Calculated properties

Crystal & System & Method & Remark & Isotropic H-1 hyperfine coupling of the atom with the most spin (charge state 0) [MHz] \\
\hline
interstitial H near the interface of amorphous ZrO2 on amorphous Al2O3 & 4.7 Å into the amorphous Al2O3 from interface 2, bonded to 1 O at charge +1, bonded to 2 Al at charge -1 & HSE06 & one site in one model; this method missed its lab check & 1001.1 \\